- GaAs [F-43m], Mn substituting for Ga at the As core of the full 60° dislocation, Burgers vector 1/2⟨110⟩, line along ⟨110⟩, glide plane (111), core structure: glide set, with a 5/7 ring and a single period, one defect per 16.0 Å of line: HSE06 on r²SCAN geometries (remark: the same calculation in r2SCAN missed its lab check in Si; includes the potential of a charged line, which depends on the cell) binding energy to the dislocation (positive if they attract, Fermi level 0.17 eV above the valence band) 1.19 eV, binding energy to the dislocation (positive if they attract, Fermi level 1.08 eV above the valence band) 0.61 eV
- SiC [P63mc], O on C's site at the Si core of the Frank partial of vacancy type, 4H polytype, Burgers vector 1/4[0001], line along ⟨11-20⟩, fault plane (0001), lowest core structure found, one defect per 12.3 Å of line: dielectric-dependent r²SCAN hybrid on r²SCAN geometries (remark: the same calculation in r2SCAN missed its lab check in Si) binding energy to the dislocation (positive if they attract, Fermi level at mid-gap, charge 0 at the core and +2 in the bulk) 1.61 eV
- Si [Fd-3m], interstitial La at the perfect screw dislocation, Burgers vector 1/2⟨110⟩, line along ⟨110⟩, core structure: glide set, reconstructed with a double period, one defect per 15.4 Å of line: HSE06 on r²SCAN geometries (remark: the same calculation in r2SCAN missed its lab check; the clean core has a lower form, which was corrected for) binding energy to the dislocation (positive if they attract, charge +1) 3.41 eV, binding energy to the dislocation (positive if they attract, charge 0) 3.37 eV
- Ta [Im-3m], V on Ta's site at the 1/2⟨111⟩ screw dislocation, Burgers vector 1/2⟨111⟩, line along ⟨111⟩, one defect per 8.5 Å of line: r²SCAN on PBEsol geometries (remark: this method missed its lab check) binding energy to the dislocation (positive if they attract) 0.06 eV
- AlN [P63mc], interstitial Na at the threading mixed (a+c) dislocation, Burgers vector 1/3⟨11-23⟩, line along [0001], glide plane (1-100), lowest core structure found, one defect per 10.0 Å of line: DFT (r2SCAN) (remark: this method missed its lab check in Si; the core shifts or is rebuilt, so it depends on the defects' spacing; may not be converged with the cell's size) binding energy to the dislocation (positive if they attract, charge +1) 3.72 eV, binding energy to the dislocation (positive if they attract, charge -1) 8.33 eV